DFT results

β-silicon carbide, point defect Sn_Si, neutral defects, 1 × 10²⁰ cm⁻³, 300 K, RTA / HSE06 (partly with r2SCAN force constants) + T-matrix and Boltzmann transport (remark: the same calculation in r2SCAN missed its lab check; may not be converged in the phonon mesh; from a small supercell, whose images affect the defect strongly) / upper cutoff frequency for 50% of the cumulative phonon thermal conductivity 2.8 THz / phonon mean free path at 50% cumulative thermal conductivity 560 nm